amorphous In-Ga oxide (In:Ga = 1:1), hydroxyl's O at interstitial H (charge +1)
functional: LAK with a full core hole on r2SCAN geometries
remark: such values missed their lab check; a learned potential made the glass; some sites include a lasting rearrangement of the glass
shift of the centroid of the O K-edge absorption (relative to the same atom without the defect, mean over 16 sites): 1.06 eV
shift of the centroid of the O K-edge absorption (relative to the same atom without the defect, lowest of 16 sites): 0.71 eV
shift of the centroid of the O K-edge absorption (relative to the same atom without the defect, highest of 16 sites): 1.39 eV
scatter (1σ) of the shift of the centroid of the O K-edge absorption (over 16 sites): 0.21 eV
shift of the centroid of the O K-edge absorption (relative to the same atom without the defect, mean over the 3 sites where it's bonded to 2 In): 1.02 eV
shift of the centroid of the O K-edge absorption (relative to the same atom without the defect, mean over the 5 sites where it's bonded to 2 In and 1 Ga): 1.07 eV

ScCu<sub>4</sub>In (No. 216), r2SCAN structure
functional: HSE06 + Boltzmann transport with a constant mean free path
remark: not checked against measurements
transverse orbital magnetoresistance Δρ/ρ (averaged over three axes, with field times mean free path at 100 T nm): 3.8 %
transverse orbital magnetoresistance Δρ/ρ (averaged over three axes, with field times mean free path at 1000 T nm): 210 %
longitudinal orbital magnetoresistance Δρ/ρ (averaged over three axes, with field times mean free path at 100 T nm): 0.29 %
longitudinal orbital magnetoresistance Δρ/ρ (averaged over three axes, with field times mean free path at 1000 T nm): 3.7 %

gas-phase reaction VCl3(NHMe) → VCl3 + NHMe
functional: PBE0-D3(BJ)
V-N distance to the leaving ligand in the reactant: 1.781 Å
total Wiberg-Mayer bond order to the leaving ligand: 1.27
relaxed force constant of the bond that breaks: 415 N/m
Bader charge on the leaving ligand in the reactant: -0.25 e
electronic dissociation energy to unrelaxed fragments: 304 kJ/mol

Mo2N (I41/amd), randomly placed Si atoms on Mo sites, 3.1 per 100 lattice sites, or 5% of the Mo sites
functional: DFT-PBEsol
remark: the perfect host distorts too; even the perfect host changes shape in PBEsol, so it may not keep this structure
shortest distance from Si to the nearest Si: 2.69 Å
shortest distance from Si to the nearest N: 1.77 Å
shortest distance from Si to the nearest Mo: 2.46 Å
shortest distance from N to the nearest N: 2.51 Å
shortest distance from N to the nearest Mo: 2.03 Å
shortest distance from Mo to the nearest Mo: 2.60 Å

PdTe2 (P-3m1), r2SCAN structure
functional: HSE06 + Boltzmann transport with a constant relaxation time
remark: the same calculation in r2SCAN missed its lab check on Hall coefficients for a constant mean free path; without dispersion, so weakly bound layers or chains may lie too far apart
ordinary weak-field Hall coefficient at 295 K (negative if electron-like) (field along a): -3.36 ×10⁻¹⁰ m³/C
ordinary weak-field Hall coefficient at 295 K (negative if electron-like) (field along c): -4.05 ×10⁻¹⁰ m³/C
ordinary weak-field Hall coefficient at 295 K (negative if electron-like) (averaged over directions): -3.59 ×10⁻¹⁰ m³/C

beta-Ga2O3 (C2/m), C on O's site next to interstitial H, charge +1, at a 3-fold site of O, C1 symmetry, local vibrational mode: the 2nd highest of 4, a bend or wag of H across its bond to O
functional: DFT (r2SCAN)
harmonic wavenumber: 1363 cm-1
harmonic wavenumber (80-site cell, one k-point): 1362 cm-1
harmonic wavenumber (D in place of the defect's H): 986 cm-1
harmonic wavenumber (¹⁸O in place of ¹⁶O at an O 1.04 Å from the defect's H): 1361 cm-1

gas-phase dissociative ionization e⁻ + SiCpF3 → SiCpF2⁺ (rearranged) + F + 2 e⁻
functional: PBE0-D3(BJ)//ωB97X-D3(BJ)
remark: not checked against measurements
thermochemical threshold energy at 0 K: 13.33 eV

TlCu<sub>6</sub>S<sub>4</sub> (No. 139), r2SCAN structure
functional: r2SCAN with spin–orbit coupling + Boltzmann transport with a constant relaxation time
remark: the same calculation in r2SCAN missed its lab check on Hall coefficients for a constant mean free path; so anisotropic that a polycrystal's value can lie far from the mean
ordinary weak-field Hall coefficient at 295 K (negative if electron-like) (field along a): 2.84 ×10⁻¹⁰ m³/C
ordinary weak-field Hall coefficient at 295 K (negative if electron-like) (field along c): 4.92 ×10⁻¹⁰ m³/C
ordinary weak-field Hall coefficient at 295 K (negative if electron-like) (averaged over directions): 3.53 ×10⁻¹⁰ m³/C

[In(C<sub>6</sub>H<sub>4</sub>O<sub>2</sub>)(H<sub>2</sub>O)<sub>4</sub>]^+ + C<sub>6</sub>H<sub>4</sub>O<sub>2</sub>^2- = [In(C<sub>6</sub>H<sub>4</sub>O<sub>2</sub>)<sub>2</sub>(H<sub>2</sub>O)<sub>2</sub>]^- + 2 H<sub>2</sub>O (aqueous), ligand, in any protonation state: catecholate
functional: ωB97M-V/SMD//B3LYP-D4 with 12 explicit outer waters
remark: this method missed its lab check; the method's mean absolute error on like measurements is 1.8 log units
log10 of the binding constant at 25 °C: 15.0
standard Gibbs energy of reaction at 25 °C: -85.7 kJ/mol

CF<sub>3</sub>CCHC(CF<sub>3</sub>)O_ads → CF<sub>3</sub>CCHC(CF<sub>2</sub>)O_ads + F_ads on aluminum-terminated theta-phase CuAl<sub>2</sub>(001)
functional: harmonic transition-state theory on r2SCAN+rVV10//rev-vdW-DF2
remark: the same calculation in rev-vdW-DF2 missed its lab check on barriers; the surface itself rearranges
log10 of the forward rate constant in s⁻¹ (200 °C): 8.7
log10 of the forward rate constant in s⁻¹ (300 °C): 9.5
log10 of the forward rate constant in s⁻¹ (400 °C): 10.1

SiF-NH + HF/H<sub>3</sub>O⁺ reaction (aq, Si–N cleavage, corner site of the Si<sub>4</sub>(NH)<sub>6</sub> cage model of silicon nitride, other corners bearing H), 3 further explicit waters, etchant at 1 mol/L, its parts already together, associative path
functional: ωB97M-V/SMD//B3LYP-D4
remark: this method missed its lab check; ωB97M-V's Si-N barriers are far below those from measured etch rates
gas-phase electronic part of the Gibbs energy barrier at 25 °C: 7.0 kJ/mol
continuum solvation part of the Gibbs energy barrier at 25 °C: 2.0 kJ/mol
zero-point part of the Gibbs energy barrier at 25 °C: 0.5 kJ/mol
thermal enthalpy part of the Gibbs energy barrier at 25 °C: -3.1 kJ/mol
entropic (-TΔS) part of the Gibbs energy barrier at 25 °C: 5.4 kJ/mol

MoSi2 (I4/mmm), free-standing 0.78 nm thick (001) film, 6 atomic layers, both faces Si-terminated and cut 1.29 Å above the next Mo layer, with 9.7 H atoms/nm² adsorbed in an ordered layer on the top face, 300 K, current along [010]
functional: DFT (r2SCAN)
remark: not checked against measurements; for the clean film: very sensitive to the Fermi level
ratio to the clean film's ballistic conductance (along the same crystal direction): 1.82

gaseous GeF(NH2)2⁺, singlet, cation of: diamidofluorogermanium
functional: ωB97X-D3(BJ)
Hirshfeld charge on the Ge atom: 0.87 e
Hirshfeld charge on the F atom: -0.14 e
Hirshfeld charge on each amido ligand: 0.14 e

CH<sub>3</sub>CCHCCH<sub>2</sub>_ads → CH<sub>3</sub>CCHCCH_ads + H_ads on silicon-terminated NiSi<sub>2</sub>(111)
functional: r2SCAN+rVV10//rev-vdW-DF2
remark: the same calculation in rev-vdW-DF2 missed its lab check
activation barrier from the adsorbed reactant: 1.46 eV

organosilicate glass (SiCOH) in porous form (methyl:Si = 2:3, cell formula Si<sub>27</sub>C<sub>18</sub>O<sub>45</sub>H<sub>54</sub>), one HF molecule
functional: r2SCAN+rVV10
remark: not checked against measurements; the glass is a bond-switching model; in some cells the top is approximate, as no saddle converged, or a lower path may be missing, or one of the path's saddles is unconfirmed, so the barrier may be too low
barrier to permeation (highest point of the easiest path through the glass, relative to the free gas, median over 5 cells): -0.24 eV
barrier to permeation with zero-point energy (highest point of the easiest path through the glass, relative to the free gas, median over 5 cells): -0.20 eV
barrier to diffusion (highest point of the easiest path through the glass, relative to the lowest site, median over 5 cells): 0.28 eV
barrier to diffusion with zero-point energy (highest point of the easiest path through the glass, relative to the lowest site, median over 5 cells): 0.24 eV

a-InGaZnO (In:Ga:Zn = 2:2:1), O atom (bonded to 2 In and 2 Zn; 2.95 Å from the defect) at interstitial H (charge +1; as a hydroxyl; nearest metals Ga at 2.3 Å, Ga at 2.5 Å, Ga at 2.5 Å, In at 2.6 Å and Zn at 3.0 Å)
functional: LAK on r2SCAN geometries
remark: such values missed their lab check; a learned potential made the glass
quadrupole coupling C_Q of ¹⁷O: -2.56 MHz